First-principles data

Q: What does DFT (PBEsol) give for polar orthorhombic (Pca21) Hf0.75Zr0.25O2 with Al on 6.25% of the cation sites and compensating vacancies on 1.56% of the O sites (stress-free, one quasi-random Hf23Zr7Al2O63 cell, single domain, axis 1 the long one and 3 along the polarization as counted from fluorite) (remark: not checked against measurements)?
A: The elastic tensor component C44 is 68 GPa, the elastic tensor component C55 is 57 GPa and the elastic tensor component C66 is 99 GPa.

Task: estimate the DFT (LDA) result for strontium-doped Hf0.5Zr0.5O2 in the polar Pca2_1 phase, Sr on 6.25% of cation sites with compensating V_O on 3.12% of O sites ((001) layer strained biaxially by +2%, random alloy modelled by a single Hf15Zr15Sr2O62 SQS, no domain walls, long axis as 1 and polarization direction as 3, fluorite taken as the nonpolar reference) (remark: not checked against measurements).
Answer: elastic tensor component C44 81 GPa, elastic tensor component C55 69 GPa and elastic tensor component C66 92 GPa

Task: estimate the DFT (LDA) result for thulium-doped HfO2 in the polar Pca2_1 phase, Tm on 6.25% of cation sites with compensating V_O on 1.56% of O sites (cell and ions relaxed to zero stress, single Hf30Tm2O63 SQS cell, single-domain state, 1 along the long axis, 3 along P measured from the fluorite phase) (remark: not checked against measurements).
Answer: elastic tensor component C44 90 GPa, elastic tensor component C55 90 GPa and elastic tensor component C66 128 GPa